1. carbon-doped oxide (SiCOH) with two CH3 for every three Si (amorphous Si27C18O45H54 model), reaction Si-CH3 + H2 → Si-H + CH4 of one molecule with one Si-CH3 bond, product configuration for a single 1.83 Å bond chosen for a low saddle-point energy, initial neighbours 3 O and 1 C for the attacked Si, 3 H and 1 Si for the leaving C, angles to the bond at the latter 110°, 111° and 113°: r2SCAN+rVV10 (remark: the glass is a bond-switching model) net charge on the attacked Si by Bader partitioning 3.12 e, net atomic charge of the molecule's attacking H from Bader analysis -0.66 e
2. Si36N22C28H54 model of a-SiCN:H at 39 at% H, reaction Si-CH3 + H2 → Si-H + CH4 of one molecule with one Si-CH3 bond, product configuration for a single 1.87 Å bond chosen for a low saddle-point energy, initial neighbours 2 N and 2 C for the attacked Si, 3 H and 1 Si for the leaving C, angles to the bond at the latter 109°, 110° and 114°: r2SCAN+rVV10 (remark: the glass is a bond-switching model) net charge on the attacked Si by Bader partitioning 2.87 e, net atomic charge of the molecule's attacking H from Bader analysis -0.68 e
3. borophosphosilicate glass with three B and two P to 14 Si (modelled as Si28B6P4O75), reaction Si-O + HF → Si-F + H-O of one molecule with one Si-O bond, at one 1.62 Å bond picked as typical, with the attacked Si bonded to 4 O, and the leaving O to 2 Si at an angle of 143° to the bond, before the molecule comes: r2SCAN+rVV10 (remark: the glass is a bond-switching model) net charge on the attacked Si by Bader partitioning 3.27 e, leaving O Bader charge -1.63 e
4. amorphous SiC:H with a hydrogen content of 42 at.% (simulation cell Si40C44H60), reaction Si-C + HF → Si-F + H-C of one molecule with one Si-C bond, at one 1.92 Å bond picked as typical, with the attacked Si bonded to 4 C, and the leaving C to 2 H and 2 Si at angles of 103°, 109° and 120° to the bond, in the product: r2SCAN+rVV10 (remark: the glass is a bond-switching model) net charge on the attacked Si by Bader partitioning 2.85 e, leaving C Bader charge -0.62 e, net Bader charge on the reacting molecule's F -0.88 e, Bader charge of the transferred hydrogen -0.02 e